- FeW(PO4)2 [P21/m]: hybrid DFT (HSE06) size of the largest magnetic moment inside any iron atomic sphere 3.37 μB, size of the largest magnetic moment inside any tungsten atomic sphere 0.94 μB
- KNa2IrO4 [I-4]: DFT (r2SCAN) in-plane (ab) hole effective mass 21 m_0, hole mass parallel to the c-axis 7.6 m_0